First-principles data

compound; symmetry; theory; result
Na2GaF5; Cmcm; r²SCAN; "position of the hole polaron level relative to the valence band edge 5.20 eV; hole self-trapping energy 2.11 eV"
Ga3BAs4; I-42m; DD-r2SCANH with spin-orbit coupling; bandgap difference (lowest direct − fundamental, DD-r2SCANH) 0.05 eV
NaSc7Zr2N10; R3m; LDA; volume per atom 11.3 Å3/atom
thallium metavanadate; P-1; r²SCAN; "weighted surface energy of the Wulff shape 0.21 J m-2; relative area of the most exposed facet family in the Wulff construction 31 %; degree of flatness of the equilibrium particle shape 1.09; elongation of the equilibrium morphology 1.7; sphericity of the equilibrium crystal shape 0.83; formation energy at a particle size of 5 nm -2.065 eV atom⁻¹"